First-principles data

Calculations on a single W adatom on θ-TaN(0001), with a full layer of NH in the places of the next N with r²SCAN+rVV10 (remark: this method missed its lab check on metal adatoms; the adatom is metastable, as it's lower once it enters or rearranges the surface; it has partly or wholly broken a bond of the surface; the program warned about an electronic state; the slab's magnetism may be an artefact; an idealized termination) yield an energy of adsorption from the free atom (negative for stable adsorption) of -6.261 eV.

Calculations on a shorted capacitor of polar (Pca21) Hf0.5Zr0.5O2 (001) between Ti-ended TiN(111) electrodes (8 cation planes thick, ordered alloy, rock-salt TiN strained to fit the film, abrupt single-domain model, polarization counted from cubic fluorite, with Nb in place of the metal of the electrode's first plane at its top interface, polarized away from the top interface, planes counted from the interface that the polarization points away from) with r²SCAN+rVV10 (remark: not checked against measurements; the film became distorted at an interface) yield an average Bader charge of the cations in cation plane 1 of 2.28 e, an average Bader charge of the cations in cation plane 2 of 2.67 e, an average Bader charge of the cations in cation plane 3 of 2.67 e, an average Bader charge of the cations in cation plane 4 of 2.67 e, an average Bader charge of the cations in cation plane 5 of 2.67 e and an average Bader charge of the cations in cation plane 6 of 2.63 e.

Calculations on the splitting of surface-bound HCOOH into surface-bound CHOH and one oxygen adatom on iridium (111) precovered with methylcyclopentadienyl at an areal density of 1.9 nm⁻² (surface cell area 1.61 nm²) with harmonic transition-state theory on r²SCAN+rVV10//rev-vdW-DF2 (remark: the same calculation in rev-vdW-DF2 missed its lab check on clean surfaces' barriers; any barrier to entering the layer is left out) yield a base-10 logarithm of the reaction probability per incident gas molecule at 300 °C, if not blocked by the layer of -4.0.

With rev-vdW-DF2, we obtain for the reaction CoO(EtCp)* → Co(EtCp)* + O* on Co(0001) (remark: this method missed its lab check) an ETS − EIS, with the adsorbed reactant as initial state of 0.47 eV.

With r2SCAN, we obtain for an O atom (bonded to 2 Ga and 1 Zn; 3.97 Å from the defect) at an O vacancy (charge +2; the missing O was bonded to 2 Ga and 2 Zn; nearest metals Ga at 2.2 Å, Ga at 2.4 Å, Zn at 2.5 Å, Zn at 2.8 Å and Ga at 3.4 Å) in a-Ga-Zn-O (cation ratio Ga:Zn = 5:1) (remark: such values missed their lab check; a learned potential made the glass) an electric quadrupole coupling constant C_Q of the O-17 nucleus of 5.16 MHz and a quadrupole asymmetry parameter η of 0.72.

With HSE06-D3(BJ)//r²SCAN+rVV10, we obtain for the etch step (*N)SiF3 + HF(g) + HF(g) → *NH + HF(g) + SiF4(g) (HF breaking the last Si-N back bond, with a second HF as the proton's relay; once the site has reacted with 2 HF) on β-Si3N4(0001) slab covered with 6.0 F/nm² and 6.0 NH/nm² (1.50 nm² surface cell) (remark: one edge is a state of the slab's back) a calculated pre-reaction bandgap of the thin slab with surface states of 4.99 eV, a highest occupied orbital energy of the initial slab on the absolute vacuum scale of -7.04 eV, a vacuum-referenced lowest unoccupied eigenvalue of the slab prior to the step of -2.06 eV, a calculated E_LUMO − E_HOMO of the reacted thin slab (surface states counted, any gas product removed) of 4.99 eV, an E_HOMO − E_vac of the slab (after the step, any gaseous product desorbed) of -6.74 eV and a lowest unoccupied energy level of the slab relative to vacuum after the reaction step and removal of any gaseous product of -1.75 eV.

With r²SCAN+rVV10, we obtain for an untwisted (0°) bilayer of MgCl2 atop ZrS2 with the stacking sequence AbC AbC (stacking listed bottom to top, anions in uppercase, layers strained to a common in-plane lattice constant) (remark: not checked against measurements) an interlayer distance between facing atomic planes of 3.081 Å, an electrostatic potential step Δφ across the slab (vacuum above minus below) of 93.1 mV, a rigid-layer shear mode frequency of 20.3 cm⁻¹, an ω_LBM (rigid layers) of 41.1 cm⁻¹ and a 2D electron density lost by the bottom layer to the top layer of -2.29 ×10¹² cm⁻².

With r²SCAN with HSE06 band edges, we obtain for a C atom occupying a Mg lattice site (CMg) in rutile magnesium fluoride (No. 136) (remark: the host's gap may be too narrow) a (1+/2+) thermodynamic transition level above the valence band edge of 3.86 eV, a (1+/2+) thermodynamic transition level below the conduction band edge of 5.61 eV, a (0/1+) thermodynamic transition level above the valence band edge of 4.50 eV, a (0/1+) thermodynamic transition level below the conduction band edge of 4.96 eV, a (1−/0) thermodynamic transition level above the valence band edge of 5.83 eV and a (1−/0) thermodynamic transition level below the conduction band edge of 3.63 eV.

With r²SCAN on HSE06 geometries, we obtain for a F–F defect pair (FO–FO) in rock-salt magnesia (charge +1, spin 1/2, about D2h symmetry, nucleus: F with 4 Mg at 2.03 to 2.19 Å, part of the defect, 2.4 Å from the atom with the most spin, mean of 2 alike) (remark: this charge is never the stable one) a Voronoi spin population of the atom of 0.095 electrons.

With HSE06, we obtain for a Si–O defect pair (SiB–ON) in h-boron nitride (No. 194) (at the measured lattice, charge -1, spin 1/2, about C1 symmetry, nucleus: N with 3 B at 1.42 to 1.52 Å, 3.12 Å from the atom with the most spin) (remark: this charge is never the stable one) a smallest-magnitude principal value of the ¹⁴N hyperfine tensor of 8.35 MHz, a ¹⁴N principal hyperfine coupling constant (middle by magnitude) of 8.40 MHz, a largest-magnitude principal value of the ¹⁴N hyperfine tensor of 12.2 MHz and a part of the ¹⁴N hyperfine constant a_iso due to core-electron spin polarization of -0.83 MHz.

Calculations on polar orthorhombic (Pca21) Hf0.5Zr0.5O2 with Sr on 6.25% of the cation sites and compensating vacancies on 3.12% of the O sites (clamped to the polar phase's (111) plane at +2% biaxial strain, in its own lowest orientation, one quasi-random Hf15Zr15Sr2O62 cell) with HSE06 on r²SCAN+rVV10 geometries (remark: not checked against measurements; the best-oriented polar phase is strongly distorted) yield a calculated band gap Eg (counting any defect levels) of 5.33 eV.

With r2SCAN, we obtain for a free-standing 0.58 nm diameter [111] nanowire of ScAl (Pm-3m) (8 atoms per repeat, as Al4Sc4, 300 K, current along the wire) (remark: not checked against measurements; partly reconstructed from the ideal cut; magnetic here, unlike the bulk, perhaps spuriously) a G_ball of 1.13 G₀, a ballistic conductance per unit cross-sectional area of 0.333 ×10¹⁵ S/m², a (G_bal/A)/(G_bal/A)_bulk of 0.874, a (σ/τ)/(σ/τ)_bulk at equal constant τ of 0.793 and a G↑/(G↑ + G↓) in the ballistic limit (↑ = majority spin) of 56 %.

Calculations on 2H-WSe2:Cl (P63/mmc, [Cl] = 6.7×10²⁰ cm⁻³, 2.08% of Se sites) (bulk layered compound, periodic impurities in the neutral charge state, lattice vectors from r2SCAN+rVV10 before doping, SOC off) with TASK on r²SCAN+rVV10 geometries (remark: the same calculation in HSE06 missed its lab check) yield an optical effective mass of the undoped host in the rigid-band approximation at the same electron concentration of 0.569 m_e and a rigid-band unscreened plasma energy of the pristine host at equal electron density of 1.28 eV.

Calculations on the reaction MoBr4* → MoBr3* + Br* on Si-terminated Mo3Si(110) precovered with 7.4 Br per nm² (surface cell area 1.35 nm²) with r²SCAN+rVV10//rev-vdW-DF2 (remark: the same calculation in rev-vdW-DF2 missed its lab check on clean surfaces' barriers) yield an ETS − EIS, with the adsorbed reactant as initial state of 2.45 eV and a transition-state energy referenced to the vapor-phase reactant of 1.94 eV.

Calculations on Sc on Y's site in cubic Y2O3 (Ia-3) (in its lowest form at each charge) with DD-r²SCAN (remark: the supercell may bias an open shell's anisotropy; not checked against measurements) yield a P_min (q = +1, EF at VBM), lowest principal value of the elastic dipole tensor Pij (P > 0 for expansion) of -7.5 eV, an intermediate principal value of the elastic dipole tensor (positive = expansive) for charge state +1, Fermi level at the VBM of -5.9 eV and a P1 in the +1 charge state for EF = Ev (elastic dipole principal values ordered P1 ≥ P2 ≥ P3, positive for dilatation of the crystal) of -3.5 eV.

With RPBE//r²SCAN+rVV10, we obtain for HBr/Cu2O(111) (7.3 molecules nm⁻² adsorbed on the clean surface) (1.24 nm² surface cell) (remark: a rebuilt layer, which a real surface needn't reach) a shift of the vacuum level from the unmodified surface, relative to the potential deep in the slab of 0.20 eV.

With RPBE ΔSCF on r²SCAN+rVV10 geometries, we obtain for a Ti atom (in C6H18N3Ti; bonded to 3 N, and to 3 Pd of the surface) of the adsorbed product of the step Ti(NMe2)4 → Ti(NMe2)3* + NMe2* on bare Pd(111) surface (0.95 nm⁻² coverage) (remark: its lab check passed, but had no case like this; its calibration, in a metal, may not carry over; the product may have lower forms; less sure for a transition metal in a compound) a binding energy of the Ti 2p3/2 photoemission line (zero at the Fermi level, calibrated using one measured line) of 454.96 eV.

With RPBE on r²SCAN geometries, we obtain for Ta on Nb's site in NbB2 (P6/mmm) (remark: not checked against measurements) a Ta impurity formation energy, referenced to bulk Ta and bulk Nb of 0.21 eV.

Calculations on a surface Cu atom (bonded to 9 Cu, and to C of the adsorbate; level with the adsorbate-free surface's top heavy atom; one of 3 alike) beside the adsorbed product of the step NMe2* → NMe* + CH3* (earlier: NMe2 is adsorbed alone) on bare Cu(111) surface (1.14 nm⁻² coverage) with r²SCAN ΔSCF on r²SCAN+rVV10 geometries (remark: its lab check passed, but had no case like this; the product may have lower forms) yield a binding energy of the Cu 2p3/2 photoemission line (zero at the Fermi level, calibrated using one measured line) of 932.64 eV, a Cu 2p3/2 binding energy shift relative to the substrate peak of -0.16 eV, an initial-state contribution to the Cu 2p3/2 core-level shift relative to the substrate peak of -0.19 eV and a final-state component of the Cu 2p3/2 CLS (referenced to the substrate line) of 0.03 eV.

Calculations on the reaction H2* + F* → HF* + H* on Ru/Si-terminated CsCl-type RuSi(110) precovered with 15.4 F per nm² (surface cell area 0.97 nm²) with r²SCAN+rVV10//rev-vdW-DF2 (remark: the same calculation in rev-vdW-DF2 missed its lab check on clean surfaces' barriers; the surface itself rearranges; the layer rearranges into a lower form than its reference; an adsorbed state may be short-lived; the layer has a lower arrangement that the search missed; the search may have missed a lower arrangement of the layer; may include a further rebuilding of the surface; the layer is metastable) yield an energy barrier measured from the isolated adsorbed reactants of 0.66 eV and a reverse activation barrier from the separately adsorbed products of 1.18 eV.

Calculations on a Sn–Al defect pair (SnGa–AlGa) in wurtzite gallium(III) nitride (charge state +1) with r2SCAN (remark: such values missed their lab check) yield an initial-state ΔBE(N 1s) vs. defect-free crystal (single atom at r = 3.6 Å from defect center) of 0.51 eV.

With r2SCAN, we obtain for polar orthorhombic (Pca21) ZrO2 with Lu on 6.25% of the cation sites and compensating vacancies on 1.56% of the O sites ((111) film at -2% biaxial strain, one quasi-random Zr30Lu2O63 cell, lowest unconstrained path found for polarization reversal in 32 formula units) (remark: not checked against measurements; its saddle is one of uniform reversal) a switching barrier Eb of 20.6 meV per formula unit.

Calculations on a H–B defect pair (H_i–B_C) in cubic diamond (carbon) (M_tot = 0 μ_B at q = 0, M_tot = 1 μ_B at q = -1) with DD-r²SCAN (remark: the pair isn't bound at some charges; from an extrapolated curve; such values missed their lab check) yield a relaxation energy in charge state -1, from the equilibrium geometry of charge state 0 of 2.94 eV.

With RPBE, we obtain for a single Ge adatom on Pt(111) (remark: the same calculation in r2SCAN+rVV10 missed its lab check on barriers) an adatom migration barrier for hopping in the most favorable direction of 0.231 eV.